1. Ti₄GaC₂ (space group Cmcm, no. 63): r²SCAN rms displacement of Ti along the a axis at 298 K 0.059 Å, rms displacement of Ti along the b axis at 298 K 0.059 Å, root-mean-square displacement of titanium along the c axis at 298 K 0.060 Å, rms displacement of Ga along the a axis at 298 K 0.069 Å, rms displacement of Ga along the b axis at 298 K 0.066 Å, root-mean-square displacement of gallium along the c axis at 298 K 0.069 Å
2. Ti₄CoBi₂ (space group I4/mcm, no. 140): r²SCAN upper limit of the phonon spectrum 347 cm^-1, mean phonon frequency 158 cm^-1, Debye temperature ΘD based on the mean phonon frequency ⟨ω⟩ 303 K, largest gap in the phonon spectrum 0 cm^-1, ZPVE 29.4 meV/atom, specific heat cv at 298 K 0.247 J/(g K)
3. NH4V(NH3)O(PO4) (space group P21): r²SCAN+U+rVV10 upper limit of the phonon spectrum 3502 cm^-1, maximum ωLO(Γ) 3502 cm^-1, mean phonon frequency 1054 cm^-1, Debye temperature ΘD based on the mean phonon frequency ⟨ω⟩ 2021 K, largest gap in the phonon spectrum 1323 cm^-1, ZPVE 195.9 meV/atom
4. LiBaPO4 (space group P31c): r²SCAN specific heat cv at 298 K 0.501 J/(g K)